At the collision-limit rate theory on CCSD(T)//ωB97X-D3(BJ) level, the gas-phase proton-transfer reaction Al(CH3)2Cl + CH3SH → Al(CH3S)(CH3)2 + HCl (remark: the same calculation in ωB97M-V missed its lab check on rates; no saddle was found, and the real rate may be far lower) shows a log10 k∞ at 100 °C (upper limit, k∞ in cm³ molecule⁻¹ s⁻¹) of -18.6, a log10 k∞ at 200 °C (upper limit, k∞ in cm³ molecule⁻¹ s⁻¹) of -16.9, a log10 k∞ at 300 °C (upper limit, k∞ in cm³ molecule⁻¹ s⁻¹) of -15.7 and a log10 k∞ at 400 °C (upper limit, k∞ in cm³ molecule⁻¹ s⁻¹) of -14.9.
According to r²SCAN, a free-standing (111) nanofilm (thickness 1.73 nm) of AuAl2 [Fm-3m] (15 atomic planes, both surfaces ending in Al 0.87 Å above the adjacent Au plane as cut, current in the [10-1] direction at 300 K, from atomic-sphere projections) has a relative contribution of atomic layer 7 from the top (aluminum) to the ballistic conductance of 3.5 % and a relative contribution of atomic layer 8 from the top (gold) to the ballistic conductance of 11.8 %.
According to r²SCAN, an In atom (bonded to 6 O at 2.10 to 2.31 Å) in In-Ga-O in the amorphous phase (In:Ga at. ratio 1:5) (undefected host, quenched structure no. 6) (remark: such values missed their lab check, which had only other elements; a learned potential made the glass; the sign means little, as η is near 1) has a nuclear quadrupole interaction constant C_Q(¹¹⁵In) of -156 MHz and an asymmetry parameter of the nuclear quadrupole interaction of 0.90.
According to r2SCAN on PBEsol geometries, a random distribution of Zr on the Cu sublattice of Cu [Fm-3m] (concentration of 2.9 per 100 host sites) has an approximate Cu share of the projected DOS at the Fermi level of 91 % and an approximate Zr share of the projected DOS at the Fermi level of 9 %.
According to r2SCAN with HSE06 band edges, lanthanum at the aluminum position in Al8SbAs7 [F-43m] (ordered alloy, 16e site, CN = 4 (As), mean bond 2.48 Å, La at -2.5 eV and Al at 0 eV relative to their elemental phases, under the growth that favours the defect most) (remark: a lower state may be missing; not converged with the cell's size; not checked against measurements) has a formation energy at the VBM for charge state 0 of 2.31 eV and a midgap formation energy of 2.31 eV.
According to r²SCAN, a Zn atom (bonded to 4 O; 3.86 Å from the defect) at two interstitial H from a split H2 (charge 0; as one H on metal and a hydroxyl; the metals nearest to either H are Zn at 1.7 Å, In at 2.1 Å, Zn at 2.5 Å, Zn at 2.5 Å and In at 2.7 Å) in a-InGaZnO4 model prepared by cooling at 270 K/ps (remark: not checked against measurements; a learned potential made the glass; with the core hole its sign may differ) has a Zn 1s binding energy shift in the initial-state approximation, relative to the Zn mean in the pristine film of 0.37 eV and a change in the atom's initial-state Zn 1s binding energy on introducing the defect of 0.08 eV.
According to r²SCAN, an V atom dissolved interstitially in amorphous Ta40W35Si25 (relaxed from the largest voids, site-averaged) (remark: a learned potential made the glass) has a q_Bader(V) at the lowest-barrier saddle point of 0.51 e, a volume assigned to vanadium by Bader partitioning at the transition state of the lowest-activation-energy hop of 11.3 Å³, a local magnetic moment of V at the transition state of the lowest-barrier jump of 0 Bohr magnetons and a minimum V–neighbour separation at the saddle point of the most facile hop of 2.33 angstrom.
According to r2SCAN on r2SCAN+rVV10 geometries, a surface Mo atom (bonded to H and 10 Mo, and to C of the adsorbate; level with the adsorbate-free surface's top heavy atom; one of 2 alike) beside reacted SiMe3F (split into C2H6FSi (on Mo) and CH3 (on Mo)) on adsorbate-free Mo(110) (0.89 nm⁻² coverage) (remark: other products may be lower) has a net Bader charge of the molybdenum atom in the ground state of 0.12 e and a Bader charge of Mo with the core hole (hole charge included) of -0.32 e.
According to rev-vdW-DF2, CH2CHCCCHCHC* → CHCHCCCHCHC* + H* on Ir(100) (remark: not checked against measurements) has a reaction energy for separately adsorbed reactants and products of -0.30 eV.
According to PBEsol on r2SCAN+rVV10 geometries, an unsupported 6-cation-layer ZrO2 (101) slab cleaved from the tetragonal P42/nmc phase (indexed using lattice parameters 3.6, 3.6 and 5.2 Å, nothing adsorbed, 2 Dy-for-Zr substitution(s) with 1 O vacancy per 45 Å² cell, dopants at the film center) (remark: not checked against measurements; the doped film is only metastable) has a Dy incorporation energy per Dy (bixbyite Dy2O3 in, monoclinic ZrO2 out) of -0.204 eV per Dy and a magnitude of the doping-induced change in the vacuum-level step of 0.04 eV.
At the CCSD(T)//ωB97X-D3(BJ) level, the gas-phase dissociative electron attachment e⁻ + Si(OH)(OMe)3 → Si(OH)(OMe)2⁻ + OCH3 (remark: not checked against measurements) shows a thermochemical threshold Eth(0 K) of 3.99 eV.
According to PBEsol on rescaled r2SCAN geometries, the defect pair of interstitial oxygen and off-center chlorine substituting for ruthenium in Ru [P6_3/mmc] (periodic simulation cell of 96 sites) (remark: not checked against measurements; may include binding to the vacancy beside Cl; the interaction reaches far, so further shells and periodic images may matter) has an Eb of the most stable configuration found (Eb > 0 for attraction) of 1.502 eV.
At the r2SCAN-D4//ωB97X-D3(BJ) level, the gas-phase ligand exchange SiBr(CH3)3 + Al(CH3)3 → Si(CH3)4 + Al(CH3)2Br (remark: not checked against measurements) shows a heat of reaction ΔH at 298 K of -63.9 kJ mol⁻¹.
According to RPBE ΔSCF on r2SCAN+rVV10 geometries, a surface Co atom (bonded to 9 Co, and to Al of the adsorbate; level with the adsorbate-free surface's top heavy atom; one of 3 alike) beside reacted AlMeCl2 (split into CH3Al (on Co) and 2 × Cl (on Co)) on adsorbate-free Co(0001) (1.19 nm⁻² coverage) (remark: its lab check passed, but had no case like this; other products may be lower; about the mean of a spin-split line) has a Co 2p3/2 BE shift from the substrate signal of -0.10 eV.
At the HSE06-D3(BJ) on r2SCAN+rVV10 geometries level, one Se atom on a free-standing h-BN sheet, one layer thick, with a 21.8° tilt boundary of pentagonal and heptagonal rings containing B–B bonds (at the top of the barrier to passing through, sides of the relaxed defect inequivalent, one called upper) (remark: bonds of the sheet break open; the gap may be that of the cell's other boundary) shows a theoretical Eg at Γ (96-atom periodic sheet) of 3.62 eV.
At the r2SCAN+rVV10 level, the etch step (*Ge)3GeBr + H(g) → (*Ge)2GeHBr + *Ge• (H• breaking the Ge-Ge back bond) on Br-covered Ge(111) with one adatom bound to each topmost Ge (simulation box with 1.25 nm² in-plane area) shows a ZPE correction to the reactant adsorption energy of 0.02 eV and a zero-point vibrational energy (ZPVE) contribution to the reaction energy from isolated reactants to product of 0.19 eV.
According to r2SCAN on r2SCAN+rVV10 geometries, a surface Pt atom (bonded to H and 9 Pt; 0.1 Å above the adsorbate-free surface's top heavy atom) beside reacted AsH3 (split into As (on Pt) and 3 × H (on Pt)) on adsorbate-free Pt(111) (0.94 nm⁻² coverage) (remark: other products may be lower) has a net Bader charge of the platinum atom in the ground state of -0.04 e and a Bader charge of Pt with the core hole (hole charge included) of -0.03 e.
According to optB88-vdW//rev-vdW-DF2, the reaction Rh(acac)(cod)* → Rh(acac)* + cod* on Rh(111) precovered with 5.7 CO per nm² (1.57 nm² cell, acac: acetylacetonate, cod: 1,5-cyclooctadiene) (remark: the same calculation in rev-vdW-DF2 missed its lab check on clean surfaces' barriers; only an estimate, as no saddle converged) has an activation energy from the adsorbed reactant of 2.48 eV and a transition-state energy relative to the gas-phase reactant of -0.66 eV.
At the PBEsol on rescaled r2SCAN geometries level, a free-standing (110) nanofilm (thickness 1.43 nm) of ScAl [Pm-3m] (6-layer slab) (remark: not checked against measurements) shows an energy ΔE above the bulk crystalline phase (T = 0 K) of 0.236 eV atom⁻¹ and a surface excess energy based on nominal area at 0 K of 1.44 J m-2.
According to r²SCAN, a Zn atom (bonded to 6 O; 4.00 Å from the defect) at interstitial H (charge -1; as H on metal; nearest metals Ga at 1.6 Å, Zn at 1.9 Å, Ga at 3.0 Å, Ga at 3.3 Å and Ga at 3.6 Å) in amorphous Ga-Zn oxide (Ga:Zn = 2:1) (remark: such values missed their lab check; a learned potential made the glass; usually not the lowest form at this charge; includes a lasting rearrangement of the glass) has a zinc-67 quadrupolar coupling C_Q of -23.3 MHz and an asymmetry parameter of the nuclear quadrupole interaction of 0.33.
At the r2SCAN+rVV10 level, Ca-doped polar orthorhombic ZrO2 (Pca2₁) with Ca on 6.25% of cation sites and charge-compensating vacancies on 3.12% of O sites (one Zr30Ca2O62 quasi-random supercell as a single-domain (001) film, equibiaxial strain of +2%, Voigt axes set with 1 on the long axis and 3 on the polarization vector counted from the fluorite structure) (remark: not checked against measurements; the polar phase is strongly distorted; functionals disagree widely) shows a piezoelectric constant e33 of -1.85 C m⁻².
According to r2SCAN on HSE06 geometries, an oxygen-site vacancy neighboring tungsten at the hafnium position in HfZrO4 [Pc] (polar orthorhombic phase, Hf and Zr in alternate (001) planes, charge +3, spin 1/2, on the O site with 2 Hf and 2 Zr at a mean 2.19 Å, about C1 symmetry, nucleus: Zr with 7 O at 2.03 to 2.32 Å, 3.4 Å from the atom with the most spin) (remark: hardly checked against measurements for such a metal; the isotropic part lacks core polarization; in a test radical the isotropic part was over 25% off the all-electron value) has a ⁹¹Zr anisotropic hyperfine coupling constant b (A∥ = a + 2b) of -1.29 MHz.
At the r2SCAN+rVV10 level, the reaction O-H* + TiCl4 → O-TiCl3* + HCl (first ligand exchange) on hydroxylated monoclinic ZrO2(-111), with 2.3 terminal OH, 2.3 bridging OH and 2.3 H2O per nm² (1.33 nm² cell) (remark: this method missed its lab check on barriers; a lower path may exist; other bonds change too) shows a barrier height ΔE‡ referenced to the adsorbed reactant state of 0.96 eV, a saddle-point energy relative to the reactant asymptote of -1.28 eV, a barrier for the reverse step from an intermediate of 0.94 eV and an overall Ea (max. rise from any state to a later state, incl. desorption) of 0.96 eV.
At the PBEsol on rescaled r2SCAN geometries level, argon at an interstitial site in ZrSi2 [Cmcm] (another low-energy configuration, substitutional Ar on the Si sublattice with the ejected Si left off-lattice, Ar with 2 Zr and 7 Si neighbors and 0.66 Å from the closest Si site of the perfect crystal) (remark: not checked against measurements) shows an E − E_ref (no ZPE, ref. = most stable site in r2SCAN, with Ar adjacent to 2 Zr + 7 Si and host Si moved off-lattice) of 0.01 eV.
According to r²SCAN, an O atom (bonded to 3 Ga; 2.96 Å from the defect) at interstitial H (charge -1; as a hydroxyl; nearest metals Ga at 2.3 Å, Ga at 2.5 Å, Ga at 2.7 Å, Ga at 2.8 Å and Ga at 3.0 Å) in amorphous-phase Ga2O3 (remark: not checked against measurements; a learned potential made the glass; metals trap two of the electrons; includes a lasting rearrangement of the glass; without the cell's charged background, about 0.2 eV higher per unit of positive charge; with the core hole its sign may differ) has an O 1s binding energy shift in the initial-state approximation, relative to the O mean in the pristine film of -0.11 eV and a change in the atom's initial-state O 1s binding energy on introducing the defect of -0.20 eV.
According to PBE0-D3(BJ) on r2SCAN+rVV10 geometries, the reaction Si-O + HBr → Si-Br + H-O of one molecule with one Si-O bond in a-SiO2 (1 OH per 6 Si, Si36O75H6 supercell) (one typical bond, r = 1.59 Å, θ(Si–O–Si) = 172°, nearest neighbors of attacked Si: 4 O, of leaving O: 2 Si) (remark: the glass is a bond-switching model; the attacked bond doesn't fully break) has a theoretical zone-center band gap of the transition-state supercell of 6.36 eV and a theoretical band gap Eg of the simulation cell (Γ point, product) of 6.75 eV.
According to rev-vdW-DF2, the surface step TiF4* + SiH3* → TiF3* + SiH3F* at the (131) surface of C54-phase TiSi2 with mixed Si/Ti termination (axes a < b < c) (remark: this method puts whole depositions too far uphill) has a reaction energy for separately adsorbed reactants and products of 0.17 eV.
According to ωB97M-V//r2SCAN+rVV10, the reaction Ga* + TMEDA(g) → Ga(TMEDA)* (TMEDA = tetramethylethylenediamine) at the added Ga atom (originally bonded to 6 F) on GaF3(01-12) surface with one added formula unit of GaF3 (periodic surface cell, 2.01 nm² in area) (remark: not checked against measurements) has a ΔE_rxn for the ligand-uptake step of -3.20 eV.
According to RPBE//r2SCAN+rVV10, the etch step CH3F(g) → CH3 (on 1 Si) + F (on 1 Si) (CH3F breaking its C-F bond) on bare 4H-SiC(11-20) (1.07 nm² cell) (remark: not checked against measurements) has a net energy change ΔE from infinitely separated reactants to the lowest-energy product structure found for the same dissociation (whether or not bonded as in the equation) of -3.43 eV.
According to PBEsol on HSE06 geometries, phosphorus at the silicon position neighboring fluorine at the oxygen position in hafnon (HfSiO4) (charge +1, spin 1/2, about Cs symmetry, nucleus: O with 1 Si at 1.64 Å and 2 Hf at 2.13 to 2.28 Å, 2.78 Å from the atom with the most spin, mean of 2 alike) (remark: this charge is never the stable one) has a Fermi contact hyperfine coupling a_iso of ¹⁷O of -20.1 MHz, a ¹⁷O dipolar hyperfine coupling T (A∥ = a_iso + 2T) of -8.32 MHz, a ¹⁷O quadrupolar coupling constant CQ of -2.41 MHz and an integrated spin magnetization in the atom's Voronoi volume of 0.058 electrons.
According to rev-vdW-DF2, Ni(CH2CHCH2)Cp adsorbed on Al/Ni-terminated NiAl(110) precovered with 2.1 CH3CH(CH2)CH3 per nm² (slab area 0.94 × 10⁻¹⁴ cm² per cell) has a longest nickel-carbon bond length in the adsorbate of 2.15 angstrom and a longest intra-adsorbate C-C bond length of 1.45 angstrom.
At the binary-encounter-Bethe (BEB) theory on G0W0 levels//ωB97X-D3(BJ) level, gaseous AlH2Cl (name: chlorodihydridoaluminium) (remark: this method missed its lab check) shows a peak total electron-impact ionisation cross-section of 7.34 Å².